Simulation summary

With transition-state theory on RPBE//r2SCAN+rVV10, we obtain for the reaction Ge2H6(g) + H* → GeH3* + GeH4(g) (exchange with a surface group; the molecule's Ge atom gives one of its own H atoms to the leaving group, and takes the surface's) at a surface Si atom on H-covered Si(110) (1.25 nm² cell) (remark: not checked against measurements; a lower path may exist) a log10 of the rate of crossing the barrier in s⁻¹ (from the gas at 1 Torr, per free site, 400 °C) of -8.7, a log10 of the rate of crossing the barrier in s⁻¹ (from the gas at 1 Torr, per free site, 600 °C) of -5.8, a log10 of the rate of crossing the barrier in s⁻¹ (from the gas at 1 Torr, per free site, 800 °C) of -4.0 and a log10 of the rate of crossing the barrier in s⁻¹ (from the gas at 1 Torr, per free site, 1000 °C) of -2.7. Calculations on the etch step (*O)3Si(CF3) + HCl(g) → (*O)3SiCl + CHF3(g) (HCl replacing CF3) on α-cristobalite SiO2(101) with 4.9 single silanols per nm² (1.63 nm² cell) with transition-state theory on r2SCAN+rVV10 (remark: this method missed its lab check on barriers) yield a log10 of the rate of crossing the barrier in s⁻¹ (from the gas at 1 Torr, per free site, 25 °C) of -34.7, a log10 of the rate of crossing the barrier in s⁻¹ (from the gas at 1 Torr, per free site, 250 °C) of -18.5, a log10 of the rate of crossing the barrier in s⁻¹ (from the gas at 1 Torr, per free site, 600 °C) of -9.8, a log10 of the rate constant of crossing the barrier in s⁻¹ (from the adsorbed state, 25 °C) of -29.3, a log10 of the rate constant of crossing the barrier in s⁻¹ (from the adsorbed state, 250 °C) of -11.4 and a log10 of the rate constant of crossing the barrier in s⁻¹ (from the adsorbed state, 600 °C) of -1.9.